Calculations on CdHgS2 (Cmmm) with r²SCAN yield a HgS–CdS mixing energy (P42/mnm endmembers as reference) of 5.515 meV per atom. With r²SCAN, we obtain for Cd3HgS4 (Amm2) a HgS–CdS mixing energy (P42/mnm endmembers as reference) of 3.055 meV per atom.